We ran r²SCAN on a neutral Sb vacancy (site 5 of 6) in a sheet of Sb6S4Se2Te3 (30-atom cell) and found that its theoretical widest DOS gap near the Fermi level E_F is 0.441 eV and its theoretical ε(lowest unoccupied) − ε(highest occupied) is 0.000 eV.
We ran r²SCAN+SOC on the neutral palladium vacancy (site 3 of 3) in Ca2Pd3AuSi4 (space group P-4m2) (40-atom supercell) and found that its density of states within about 0.4 eV of the Fermi energy is 0.446 states/eV per atom.
We ran HISS+SOC on a (010)-oriented surface of ordered Cd0.2Zn0.8S0.6Te0.4 (space group Imm2) (4.1 Å thick film) (remark: doubtful: it includes the strain energy of another functional's geometry) and found that its γ_surf is 0.28 J/m².
When ZnS (space group Cm) is calculated with r²SCAN, the theoretical widest DOS gap near the Fermi level E_F is 2.763 eV and the theoretical ε(lowest unoccupied) − ε(highest occupied) is 2.763 eV. When ZnS (sphalerite, F-43m) is measured, the band gap is 3.6 eV.
When Fe2Sn13 (space group P-1) is calculated with GGA-PBEsol, the density of states within about 0.4 eV of the Fermi energy is 0.533 states/eV per atom, the isotropic shear modulus μ (Hill approximation) is 19.01 GPa, the polycrystalline Young's modulus (Hill) is 51.61 GPa, the ν_H is 0.357, the longitudinal wave speed c_L in a polycrystal is 3.410 km s⁻¹ and the transverse acoustic velocity v_T in polycrystalline form is 1.608 km s⁻¹.
We ran PBEsol+DMFT on substitutional gold on the copper site (5-fold site) in Sr2MnCu3As4 (space group P-4m2) (16.7% Au-doped) (remark: not the ground state) and found that its largest screened d-shell local moment in the paramagnetic phase is 3.926 Bohr magnetons and its maximum equal-time d-shell moment is 4.013 Bohr magnetons.
We ran DFT-LDA on MgNi2O5 (space group C2221) and found that its largest local magnetic moment (spin contribution) is 0.740 Bohr magnetons.
We ran r²SCAN on a neutral aluminum-on-copper antisite (site 2 of 8) in RuCu8Al3 (space group P3m1) (36-atom supercell) and found that its avg. 1NN radial relaxation around the defect (+ outward, − inward) is 0.028 Å and its largest displacement magnitude among host-lattice atoms is 0.357 Å.
When substitutional zinc on the palladium site (next to 6 Hg and 3 La) in LaPdHg (space group P31m) (1 in every 9 substituted) is calculated with GGA-PBEsol, the energy of substitution is 0.66 eV.
When a (110)-oriented surface of Heusler MnPd2Sn (4.5 Å thick film) is calculated with PET-OMat-S (machine-learned potential), the γ_surf is 0.95 J/m².
We ran r²SCAN on a (110)-oriented surface of ordered GaP0.5As0.5 (space group Pca21) (9.6 Å thick film) and found that its γ_surf is 0.79 J/m².
We ran PBEsol+D3(BJ) on BaBiSbB2O7 (space group R3) (remark: doubtful: the cell and its end members may not have kept one structure) and found that its BaSb2B2O7–BaBi2B2O7 mixing energy (R32 endmembers as reference) is 1.428 meV atom⁻¹.